With WC, we obtain for the (11-20) surface plane of BaPbSSe (R3m) (4.5 Å film) a conduction band minimum below the vacuum level of 1.6 eV.
Calculations on Ge$_2$Si (P3m1) (under +4.5% of biaxial strain in the (0001) plane ({111} on the underlying cubic axes)) with PBEsol yield a unit cell dimension a of 4.138 Å and a length of lattice vector c of 9.515 Å.
Calculations on ordered MnSb$_{0.75}$As$_{0.25}$ (P-6m2) with PBEsol yield a net magnetization of 1.6 μ_B/atom.
With PBE, we obtain for ordered Si$_{2.5}$Ge$_{0.5}$C$_2$ (Cm) a volume of 13 Å³/atom.
Calculations on a Si atom occupying an In lattice site in In$_2$MgS$_4$ (I4$_1$/amd) (1 in 8) with RPBE (remark: doubtful: it includes the strain energy of another functional's geometry) yield a substitution energy of 1.6 eV.
With rigid-ion Morse (force field), we obtain for the (001) surface of MgSn2O5 (Cmcm) (10.2 Å film) a surface energy γ of 2.0 J m-2.
Calculations on a 2D form of CdCl$_2$ (R-3m) (3 layers) with PBE+D3(BJ) yield an ionisation energy of 8.0 eV.
Calculations on FeTa (Pm-3m) with PBEsol yield a volume of 14 Å³/atom.
With PBE, we obtain for the (001) surface plane of MoPt2-type Pt$_2$V (Immm) (8.4 Å film) a surface energy γ of 2.2 J m-2.
Calculations on L12 LaPd$_3$ with r2SCAN (remark: doubtful) yield an electronic density of states near the Fermi level (within about 0.2 eV) of 0.227 states/eV per atom.
Calculations on the (11-20) surface of MgCdZn3Se5 (R3m) (6.1 Å film) with PBEsol yield a conduction band minimum below the vacuum level of 3.8 eV.
Calculations on the (111) surface plane of H$_2$Sr (Fm-3m) (10.2 Å film) with PBE+D4 yield a calculated smallest direct gap of 2.919 eV.